Calculated properties

[PBE0-D3(BJ)] gas-phase reaction [AlCl2(OH)]2 → 2 AlCl2(OH) (remark: not checked against measurements): dissociation enthalpy at 298 K = 264.0 kJ/mol, reaction entropy at 298 K and 1 bar = 202 J/(mol K)
[CCSD(T)//PBE0-D3(BJ)] gas-phase reaction [ZnHMe]2 → 2 ZnHMe (remark: not checked against measurements): dissociation enthalpy at 298 K = 43.2 kJ/mol
[r2SCAN-D4//PBE0-D3(BJ)] gas-phase reaction [TiH4]2 → 2 TiH4 (remark: not checked against measurements): dissociation enthalpy at 298 K = 192.9 kJ/mol
[ωB97M(2)//PBE0-D3(BJ)] the gas-phase reaction [NbBr5]2 → 2 NbBr5 (remark: not checked against measurements): dissociation enthalpy at 298 K = 70.4 kJ/mol
[r2SCAN-D4//PBE0-D3(BJ)] gas-phase reaction [Hf(vinyl)4]2 → 2 Hf(vinyl)4 (remark: not checked against measurements): dissociation enthalpy at 298 K = 49.0 kJ/mol
[PBE0-D3(BJ)] the gas-phase reaction [Ta(OMe)5]2 → 2 Ta(OMe)5 (remark: not checked against measurements): dissociation enthalpy at 298 K = 139.7 kJ/mol, reaction entropy at 298 K and 1 bar = 244 J/(mol K)
[ωB97M(2)//PBE0-D3(BJ)] gas-phase reaction [In(SiH3)3]2 → 2 In(SiH3)3 (remark: not checked against measurements): dissociation enthalpy at 298 K = 71.2 kJ/mol
[r2SCAN-D4//PBE0-D3(BJ)] gas-phase reaction Al3H3(CH3)6 → 3 AlH(CH3)2 (remark: not checked against measurements): dissociation enthalpy at 298 K = 258.8 kJ/mol